r2SCAN meta-GGA predicts that lanthanum diffusing by the vacancy mechanism in tantalum nitride (TaN) (P-62m) (substitutional on the Ta site, paired with V_Ta) (remark: a structure wasn't relaxed in its final electronic state) has a Bader charge of La (at the transition state) of 1.20 e, a magnetic moment of La (at the transition state) of 0.02 μB, a relaxation volume (at the transition state) of 15.7 Å³ and a shortest La-N distance (at the transition state) of 2.23 Å.
r2SCAN meta-GGA gives a vacancy of O next to interstitial H in wurtzite BeO (P63mc) (charge +1, C3v symmetry, atom: the defect's H, with 4 Be as neighbours) (remark: the H fills the vacancy) a single-atom (Einstein) wavenumber (stiffest axis, with all other atoms held) of 1087 cm-1, a single-atom (Einstein) wavenumber (middle axis, with all other atoms held) of 1086 cm-1 and a single-atom (Einstein) wavenumber (softest axis, with all other atoms held) of 1043 cm-1.
r2SCAN meta-GGA predicts that B on Zn's site in zinc-blende ZnS (F-43m) (remark: this charge state isn't settled) has a distance from the B atom to its nearest neighbour, S (charge 0) of 1.99 Å, a displacement of the B atom from the lattice site (charge 0) of 0.10 Å, a distance from the B atom to its nearest neighbour, S (charge -1) of 1.90 Å and a displacement of the B atom from the lattice site (charge -1) of 1.16 Å.
HISS predicts that an N vacancy with added OH near the interface of Al2O3 on GaN(0001) (distance from interface 1 1.5 Å, within GaN, (0001) Ga-face in contact with Al2O3) (remark: one site in one model; the passivant doesn't stay bonded at the defect; not checked against measurements) has a binding energy (positive if bound) relative to a free OH radical (charge 0 before and after) of 5.06 eV and a binding energy (positive if bound) relative to a free OH radical (Fermi level at the CBM of GaN) of 4.24 eV.
PBE0-D3(BJ)/SMD//B3LYP-D4 predicts that Si-Si bond breaking in SiH(OH)-Si by HF2⁻/NH4⁺ in water, edge site, ten-atom Si cage with H termination, (100)-face cluster model (microsolvated by 3 additional H2O, c(preassociated etchant) = 1 mol/L, associative path) (remark: this method missed its lab check; the change with temperature is unreliable) has a log10 of the Eyring rate per bond in s⁻¹ (80 °C, 1 mol/L of preassociated etchant) of 1.4.
ωB97M-V on a saddle from the learned potential OrbMol-v2 gives the gas-phase protolysis MoHCp(CO)3 + CH3OH → Mo(CH3O)Cp(CO)3 + H2 (remark: not checked against measurements; DFT didn't confirm this saddle) a transition-state electronic energy relative to the separated reactants (singlet path) of 223.2 kJ/mol.
r2SCAN meta-GGA predicts that Au on Nb's site in B-Nb2O5 (C2/c) (remark: the spin is unsure) has a unpaired electrons (charge +4) of 2, a unpaired electrons (charge +3) of 1, a unpaired electrons (charge 0) of 0.0, a unpaired electrons (charge -2) of 0.0, a unpaired electrons (charge -3) of 1 and a unpaired electrons (charge -4) of 0.0.
HSE06 hybrid DFT gives interstitial Li near the interface of HfO2/SiO2 on Si(001) (model 2) (2.3 Å into the amorphous SiO2 from interface 3, the second interface of SiO2 with HfO2, bonded to 2 O at charge +1, Fermi level at the VBM of Si, against bcc Li) (remark: one site in one model; a hybrid's energy for a metal is a doubtful reference; not checked against measurements) a formation energy (charge +1) of -2.18 eV.
LAK on r2SCAN geometries predicts that an O atom (bonded to 1 Ga and 3 Zn; 2.99 Å from the defect) at interstitial H (charge +1; as a hydroxyl; nearest metals Ga at 2.4 Å, Zn at 2.5 Å, Zn at 2.6 Å, Zn at 2.8 Å and Ga at 2.9 Å) in amorphous Ga-Zn oxide (Ga:Zn = 1:2) (remark: such values missed their lab check; a learned potential made the glass; includes a lasting rearrangement of the glass) has a quadrupole coupling C_Q of ¹⁷O of -2.09 MHz.
DD-RSH-CAM gives Ru_i in ferroelectric lithium tantalate (R3c) (remark: a lower state may be missing; this method missed its lab check on levels) an emission width at 300 K (electron capture at charge +4) of 0.68 eV.
r2SCAN+rVV10 gives the band of the torsion of OH bonded to Hf (one mode per cell) at the reacting site after the step O-HfI3* + H2O → O-HfI2(OH)* + HI (earlier: HfI4 binds at O-H and loses I as HI) on low-cristobalite SiO2(101) (single-silanol coverage: 4.9 nm⁻²) (1.6 nm² surface cell) (remark: not checked against measurements; the product may have lower forms; less sure, as it couples to atoms that were held) an infrared intensity (per cell, field normal to the surface) of 5.4 km/mol.
ωB97M-V/SMD//B3LYP-D4 gives Si-C bond breaking by OH⁻ in the water-solvated Si(OH)3-CH3 cluster model of a low-permittivity organosilicate (1 further explicit water, etchant at 1 mol/L, associative path) (remark: this method missed its lab check; with so few waters the separated reactants lie too high, so the etchant seems too reactive) an electronic energy of the reactant complex relative to the separated reactants of -72.2 kJ/mol, an electronic energy of the first transition state relative to the separated reactants (Si-O forms and H transfer) of -26.4 kJ/mol, an electronic energy of the intermediate relative to the separated reactants (adduct) of -48.7 kJ/mol, an electronic energy of the second transition state relative to the separated reactants (Si-C breaks and 2 H transfers) of 45.1 kJ/mol and an electronic energy of the product complex relative to the separated reactants of -157.5 kJ/mol.
r2SCAN-D4/SMD//B3LYP-D4 predicts that Ge–Si bond oxidation by aqueous H2O2/HCl in the Ge(OH)3-SiH3 cluster model of SiGe (1 mol dm⁻³ preassociated etchant, 3 further water molecules treated explicitly, oxidation in more than one elementary step) (remark: this method missed its lab check) has a Gibbs energy of the product complex relative to the separated reactants (25 °C) of -435.0 kJ/mol.
r2SCAN meta-GGA gives the nearest metal to an H on metal at interstitial H (charge -1) in In-Ga-Zn oxide (amorphous, 5:1:3 metal atomic ratio) (remark: such values missed their lab check, which had only other elements; a learned potential made the glass; some sites include a lasting rearrangement of the glass; most sites probably have a lower form) a size of the quadrupole coupling C_Q of ¹¹⁵In (mean over 13 sites where that is In) of 219 MHz, a size of the quadrupole coupling C_Q of ¹¹⁵In (lowest of 13 sites where that is In) of 114 MHz, a size of the quadrupole coupling C_Q of ¹¹⁵In (highest of 13 sites where that is In) of 358 MHz, a scatter (1σ) of the size of the quadrupole coupling C_Q of ¹¹⁵In (over 13 sites where that is In) of 83 MHz, a size of the quadrupole coupling C_Q of ¹¹⁵In (mean over the 3 sites where it's bonded to 4 O and 1 H) of 229 MHz and a size of the quadrupole coupling C_Q of ¹¹⁵In (mean over the 8 sites where it's bonded to 5 O and 1 H) of 217 MHz.
RPBE on r2SCAN geometries predicts that zinc diffusing by the vacancy mechanism in TiRu (Pm-3m) (substitutional on the Ru site, paired with V_Ru) (remark: not checked against measurements; an upper bound; activation energies built on it missed their lab check) has a migration barrier (in all three dimensions) of 3.84 eV and a top of the highest hop in which the guest moves (above the lowest guest-vacancy pair) of 3.14 eV.
HSE06 hybrid DFT gives Te_O in c-indium oxide (energetically preferred configuration in each charge state) (remark: not checked against measurements) a lowest principal value of the elastic dipole (positive if it expands the crystal) (charge +2, Fermi level at the valence band top) of 19.6 eV, a middle principal value of the elastic dipole (positive if it expands the crystal) (charge +2, Fermi level at the valence band top) of 23.7 eV and a highest principal value of the elastic dipole (positive if it expands the crystal) (charge +2, Fermi level at the valence band top) of 33.0 eV.